Calculated properties

| crystal | space group | case | functional | remark | result |
|---|---|---|---|---|---|
| iridarsenite (iridium diarsenide) | - | - | DFT (r2SCAN) | - | shortest Ir–As distance 2.43 Å; nearest-neighbour As–As distance 2.46 Å |
| AgAlGe2O6 | C2/c | O vacancy, site 8f at 0.12 0.11 0.69, in equilibrium with the phases into which the crystal would decompose | r²SCAN with HSE06 band edges | further charges may be stable | E<sub>form</sub> at the VBM (q = 0) 2.86 eV |
| cesium peroxide (Cs<sub>2</sub>O<sub>2</sub>) | No. 71 | oxygen vacancy | r²SCAN+rVV10 with HSE06 band edges | - | unpaired-spin count for q = 0 0.00; unpaired-spin count for q = -1 1 |
| Bi<sub>2</sub>TiO<sub>5</sub> | No. 36 | (110) surface, Bi termination above O, from the bulk band edges | hybrid DFT (HSE06) | - | electron affinity 2.0 eV |
| zinc selenide (ZnSe) | - | interstitial beryllium (Be<sub>i</sub>) diffusion, zinc-blende, q=+2 | RPA+ on r²SCAN's orbitals | this method missed its lab check | activation energy for 3D migration 1.12 eV |
| Ag<sub>2</sub>F<sub>5</sub> | No. 2 | (001) surface, F termination above F and 2 Ag, from the bulk band edges | DFT (r2SCAN) | - | IP 8.0 eV |
| Cu<sub>2</sub>Zn<sub>0.5</sub>Mg<sub>0.5</sub>SiS<sub>4</sub> | No. 31 | random alloy | DFT (r2SCAN) | - | formation enthalpy -0.8 eV atom⁻¹ |
| rock-salt holmium monoselenide | No. 225 | (111) surface, half a layer of Se termination above Ho | DFT (r2SCAN) | - | work function φ 4.4 eV |
| orthorhombic germanium monosulfide | No. 62 | germanium vacancy migration, ion charge: 2, path: the easiest | r²SCAN+rVV10 on a learned potential's paths | - | E<sub>mig</sub> 0.91 eV |
| inverse spinel magnesium gallate | No. 74 | fluorine substituting for oxygen, 8h site at (0, 0.01, 0.24), under the most favorable growth conditions for the defect | r²SCAN with HSE06 band edges | - | E<sub>form</sub> at the VBM (q = +1) -2.67 eV; E<sub>form</sub> at the VBM (q = 0) 1.83 eV |
| majindeite (Mg<sub>2</sub>Mo<sub>3</sub>O<sub>8</sub>) | - | oxygen vacancy, Wyck. 6c, x/a = 0.49, y/b = 0.51, z/c = 0.58 | r²SCAN with HSE06 band edges | - | PL band width W(300 K) for electron capture by the +2 state 0.48 eV |
| scandium(III) telluride (Sc<sub>2</sub>Te<sub>3</sub>) | No. 70 | (010) surface, Sc<sub>2</sub>Te<sub>3</sub> termination above Sc<sub>2</sub>Te<sub>3</sub>, from the bulk band edges | r²SCAN+rVV10 | - | electron affinity 4.7 eV |